[RPBE ΔSCF on r²SCAN+rVV10 geometries] Ru(0001) with a quarter monolayer of atomic oxygen adsorbed at hcp hollows in a (2×2) arrangement, surface Ru atom (bonded to H, O and 9 Ru, and to C of the adsorbate; 1.0 Å below the adsorbate-free surface's top heavy atom) beside the adsorbed product of the step Pt(MeCp)Me3 → C9H15Pt* + H* (Pt(MeCp)Me3 dissociates at a C-H bond of the ring's methyl), θ = 0.99 nm⁻² (remark: its lab check passed, but had no case like this; the product may have lower forms): Ru 3d5/2 binding energy (referenced to the Fermi level, calibrated to one measured line) = 280.10 eV, ΔBE(Ru 3d5/2) vs. the substrate peak = 0.11 eV
[HSE06 + transition-state theory with r²SCAN prefactors] interstitial H in amorphous InGaZnO4 (cooled at 270 K/ps) (remark: a learned potential made the glass; the activation energy is too high, to judge by measurements): sample-to-sample standard deviation of the diffusion activation energy, charge +1, 100–400 °C = 0.20 eV
[harmonic transition-state theory on optB88-vdW//rev-vdW-DF2] reaction TiCpCl3* → TiCpCl2* + Cl* on Si-terminated C54-TiSi2(111) (remark: the same calculation in rev-vdW-DF2 missed its lab check on barriers): log10(k1/s⁻¹), forward step, T = 200 °C = 6.3, log10(k1/s⁻¹), forward step, T = 300 °C = 7.3, log10(k1/s⁻¹), forward step, T = 400 °C = 7.9, base-10 logarithm of the per-site reverse rate constant in s⁻¹ at 300 °C and unit coverages = 5.9, log10 of the reactive sticking coefficient at 300 °C = -3.9
[B3LYP-D4/C-PCM] Si-C bond breaking by HF in the water-solvated SiF3-CH3 cluster model of a low-permittivity organosilicate, 1 further explicit water, etchant at 1 mol/L, associative path (remark: this method missed its lab check): increase in Gibbs energy at 25 °C across the pair of points setting the barrier in ωB97M-V = 160.8 kJ mol⁻¹
[LAK on r²SCAN geometries] non-crystalline Ga-Zn oxide of metal composition Ga:Zn = 2:1, O atom (bonded to 3 Ga; 2.93 Å from the defect) at interstitial H (charge -1; as H on metal; nearest metals Ga at 1.6 Å, Zn at 1.8 Å, Ga at 2.9 Å, Ga at 3.2 Å and Zn at 3.2 Å) (remark: such values missed their lab check; a learned potential made the glass; usually not the lowest form at this charge; includes a lasting rearrangement of the glass): ¹⁷O quadrupole coupling constant (C_Q) = 4.76 MHz
[r²SCAN+rVV10] densified vitreous SiO2, one HCl molecule, bottleneck of one cell, ring = 8 Si + 8 O, d(bottleneck center–nearest atom) = 1.77 Å in the unperturbed host, guest–host d_min = 1.71 Å for H···O (remark: the glass is a bond-switching model; for the intact gas, which may also react with the glass): jump length across the barrier = 6.5 angstrom, maximum net host-atom displacement Δr_max for the jump = 0.6 angstrom, hopping barrier for that one jump from its shallower minimum, using coarser settings = 0.78 eV, energy barrier for that single jump from its lower-energy side at coarser settings = 2.20 eV
[r²SCAN+rVV10] clean TiN(100), O atom (bonded to H and O, and to Ti of the surface) of intact adsorbed H2O2, θ = 0.86 nm⁻² (remark: at best metastable, as a reacted form is lower): O–H bond length = 0.97 angstrom, oxygen–oxygen bond length = 1.46 angstrom, d(O–Ti_surf) = 2.26 angstrom, z − z(top heavy atom of the adsorbate-free surface) = 2.2 angstrom
[LAK on r²SCAN+rVV10 geometries] substitutionally doped 2H-MoS2 (P63/mmc, Nb on Mo, site fraction 12.5%, N_Nb = 2.3×10²¹ cm⁻³), bulk layered host at its undoped r2SCAN+rVV10 lattice constants, regularly spaced neutral dopants, without spin-orbit effects (remark: the same calculation in HSE06 missed its lab check; the band is ill-defined at some k-points): hole Drude effective mass = 0.933 m0, bare plasma energy = 1.85 eV
[PBE0-D3(BJ)] gas-phase reaction PtMe2(cod) + H2O → PtMe(OH)(cod) + CH4, cod: 1,5-cyclooctadiene: magnitude of the imaginary frequency at the transition state = 1320 cm-1, O-H distance of the breaking bond at the TS = 1.276 angstrom, Pt-C distance of the breaking bond at the TS = 2.399 angstrom, transition-state C-H bond length (bond being formed) = 1.363 angstrom, transition-state Pt-O bond length (bond being formed) = 2.265 angstrom
[HSE06-D3(BJ)//r²SCAN+rVV10] clean GaN(0001)-(2×2) surface with Ga adatoms, neutral Ca atom on Ga's site, lateral cell area of 1.05 nm² (remark: r2SCAN+rVV10 missed its lab check; includes a rearrangement of the surface; the polar slab has an unscreened field): segregation energy from the fifth atomic layer to the top atomic layer (a site that bears an adatom) (negative if favourable) = -1.21 eV, segregation energy from the fifth atomic layer to the top atomic layer (a threefold site) (negative if favourable) = -1.88 eV, segregation energy from the fifth to the third atomic layer (negative if favorable) = 0.06 eV
[r²SCAN+rVV10//rev-vdW-DF2] Al(C2H5)3F(ads) → Al(C2H5)2F(ads) + C2H5(ads) on Al3Ta(110) with Al termination (remark: the same calculation in rev-vdW-DF2 missed its lab check): forward activation barrier from the adsorbed reactant = 0.60 eV
[r²SCAN+rVV10] perovskite BaTiO3, stress-free, space group R3m, pseudocubic axes a ≤ b ≤ c (remark: this method missed its lab check; the cell is polar, so this may be a frozen ferroelectric's response): soft-mode frequency along the a axis = 176 cm-1, soft phonon frequency for polarization along b = 176 cm-1, wavenumber of the soft transverse optical phonon polarised along c = 176 cm-1, soft-mode share of the a-axis lattice permittivity = 0.15, soft-mode fraction of the ionic dielectric tensor component ε_ion,bb = 0.15, fractional soft-mode contribution to ε_ion along c = 0.19
[RPBE-D3//r²SCAN+rVV10] OH adsorbed on bare rutile SnO2(110), coverage 0.78 per nm², intact (remark: not checked against measurements; depends on the slab's thickness): E_slab+ads − E_slab − E_ads,free = -1.52 eV
[DFT-PBEsol] superlattice of alternating (111) layers of perovskite SrTiO3 and CaTiO3, 2/2 cation-layer repeat, stress σ = 0, SG P1, axes apc ≤ bpc ≤ cpc (remark: the same calculation in PBEsol on the r2SCAN+rVV10 structure missed its lab check): electronic contribution to the permittivity along a = 6.29, ε∞ (E ∥ b) = 6.24, ε^∞_cc = 6.23
[DFT-r2SCAN] MgAl2O4 spinel (Fd-3m), C on Mg's site: Q_Bader(C), q = +2 = 2.30 e, Q_Bader(C), q = 0 = 1.04 e, Q_Bader(C), q = -1 = 0.38 e, Q_Bader(C), q = -2 = -0.36 e
[DFT-PBEsol] (001) face of silicon (2×1 structure, rest of the surface covered with H), band of the rock of GeH3 bonded to Ge (2 modes per cell) at the reacting site before the step GeH3* → GeH* + H2(g) (at the two atoms of one dimer (Ge-GeH3 and Ge-H)), A_cell = 2.4 nm² (remark: not checked against measurements; rough, from few k-points): per-cell infrared absorption intensity summed over x and y in the surface plane = 16 km/mol
[r²SCAN+rVV10] bare NiAl(110), surface Ni atom (bonded to 6 Al and 4 Ni, and to Si of the adsorbate; 0.1 Å below the adsorbate-free surface's top heavy atom) beside intact adsorbed SiH3, coverage 1.08 per nm²: shortest Ni–Al bond length = 2.42 angstrom, largest bonded Ni–Al distance = 2.52 angstrom, d_min(Ni–Ni) = 2.76 angstrom, largest bond length d(Ni–Ni) = 2.94 angstrom, length of the Ni-Si bond to the adsorbed species = 2.27 angstrom
[r²SCAN+rVV10] I on Se's site in free-standing monolayer InSe (remark: a shallow level, mostly set by the cell's size; depends on the cell's size; such values missed their lab check): trap level Et − Ev (+1/0) = 1.71 eV, trap depth Ec − Et (+1/0) = 0.36 eV, (+1/0) charge transition level relative to the vacuum level = -4.56 eV
[DFT-PBEsol] cubic Laves phase Au2Pb, r2SCAN-relaxed structure: average Fermi velocity = 5.66 ×10⁵ m/s
[detailed balance with unit sticking on optB88-vdW//rev-vdW-DF2] C2H4 adsorbed on the Si-terminated (112) surface of tetragonal WSi2 (remark: the same calculation in rev-vdW-DF2 missed its lab check on binding energies): log10 k_des (s⁻¹) at 200 °C = 3.3, log10 k_des (s⁻¹) at 300 °C = 5.7, log10 k_des (s⁻¹) at 400 °C = 7.4
[ωB97M-V//r²SCAN+rVV10] 2,2,6,6-tetramethyl-3,5-heptanedione (enol) adsorbed on bare Cu2O(111), coverage 0.81 per nm², reacted: split into C11H19O2 (on Cu) and H (on O), 1 O-H bond opened (remark: other products may be lower): E_ads for reactive adsorption from the gas phase (negative if exothermic) = -2.40 eV
[optB88-vdW//rev-vdW-DF2] reaction Rh(acac)(CO)2* → Rh(acac)(CO)* + CO* on Al/Rh-terminated RhAl(110), acac: acetylacetonate (remark: this method puts whole depositions too far uphill): ΔE of reaction with adsorbates at infinite separation = -0.70 eV
[DFT-r2SCAN] Ti,C-codoped wurtzite AlN with 8.33% of the cation sites occupied by Ti and 8.33% of the anion sites by C, zero stress, single Al44Ti4C4N44 SQS, monodomain state (remark: not checked against measurements): piezoelectric tensor element e33 = 1.71 C m⁻², piezoelectric tensor element e31 = -0.58 C m⁻², piezoelectric tensor element e15 = -0.24 C m⁻², effective piezoelectric stress coefficient e31,f of a clamped film = -1.18 C m⁻²
[DFT-r2SCAN] amorphous In-Ga-Zn-O (In:Ga:Zn = 2:1:2), O atom (bonded to 3 In and 1 Zn; 3.44 Å from the defect) at interstitial H (charge +1; as a hydroxyl; nearest metals In at 2.5 Å, In at 2.7 Å, In at 2.8 Å, Zn at 2.8 Å and In at 2.9 Å) (remark: not checked against measurements; a learned potential made the glass; includes a lasting rearrangement of the glass; without the cell's charged background, about 0.2 eV higher per unit of positive charge; with the core hole its sign may differ): O 1s binding energy shift without final-state effects, relative to the O average in the defect-free film = 0.15 eV, initial-state O 1s core-level binding energy shift relative to the same atom in the defect-free structure = 0.07 eV